DFT results

hexagonal lanthana (P-3m1), zirconium on the lanthanum site next to an oxygen vacancy (ZrLa–VO), +1 charge state, on the 6-fold coordinated O site (O–La = 2.73 Å) by DFT (r2SCAN) (remark: such values missed their lab check, which had only other elements) → La 3d binding energy shift relative to defect-free bulk in the initial-state approximation (single atom 4.3 Å from the defect centre) -0.03 eV, La 3d binding energy shift relative to defect-free bulk in the initial-state approximation (single atom 4.9 Å from the defect centre) 0.25 eV